Crystal & Space group & Method & Result \\
\hline
Ti2Ni3Pd3 & Pmmm, no. 47 & DFT (r2SCAN) & mean Bader basin volume (Ti) 9.2 Å³; mean Bader basin volume (Ni) 12.6 Å³; mean Bader basin volume (Pd) 16.3 Å³ \\
ZrTiS6 & Pm & r2SCAN+rVV10 & electron effective mass 1.00 m_e \\
KCoO2 & I-42d, no. 122 & r2SCAN+U & bulk modulus 62 GPa \\
SrLa3Ag4 & P4/mmm, no. 123 & DFT (r2SCAN) & formation energy -0.25 eV/atom \\
BaCu2(PO4)2 & P-1, no. 2 & DFT (r2SCAN) & electron effective mass 20.00 m_e \\
vanadium aluminum carbide MAX phase & P63/mmc, no. 194 & DFT (r2SCAN) & absorption of a small sphere in water (400 to 700 nm) 11 μm²/μm³; absorption of a small sphere in water (700 to 1350 nm) 6.5 μm²/μm³ \\
C11H24BrNO2 & P-1, no. 2 & r2SCAN+rVV10 shifted to the HSE06 gap & refractive index at long wavelengths 1.60; electronic permittivity 2.55; refractive index at 589 nm 1.61; birefringence at long wavelengths 0.037; birefringence at 589 nm 0.038; Abbe number 56 \\
CaCm2Te4 & P2/m, no. 10 & r2SCAN+rVV10 & electron mass (along b) 0.31 m_e; electron mass (along [101]) 0.32 m_e; electron mass (along [10−1]) 2.5 m_e \\